Computed values

WGeSi in I4mm
functional: DFT-r2SCAN
lattice parameter along the a axis: 3.268 Å
cell parameter along the c axis: 24.00 Å

monoclinic HgZn4SeTe4 in Cm
functional: DFT-PBEsol
heat of formation: -0.38 eV per atom